First-principles data

Task: estimate the r2SCAN with HSE06 band edges result for Y vacancy in half-Heusler YPdSb in F-43m (in the growth that favours it most).
Answer: formation energy in the 0 charge state with the Fermi level at the valence band maximum 1.78 eV, formation energy in the -1 charge state with the Fermi level at the valence band maximum 1.79 eV, formation energy in the -2 charge state with the Fermi level at the valence band maximum 1.85 eV and formation energy in the -3 charge state with the Fermi level at the valence band maximum 1.98 eV